First-principles data

Within ωB97M-V/C-PCM//B3LYP-D4, the aqueous oxidation of the Ge-Si bond of GeH2-Si on an edge of a ten-atom cage cut from silicon and capped with H, as on a (100) face, with Si elsewhere (a cluster model of SiGe) by HO2⁻ (3 further explicit waters, etchant at 1 mol/L, multistep oxidation) (remark: this method missed its lab check; the change with temperature is unreliable; ωB97M-V's barriers for Ge and SiGe are far above those from measured etch rates) is found to have a log10 of the Eyring rate per bond in s⁻¹ (80 °C, 1 mol/L of etchant) of 4.9.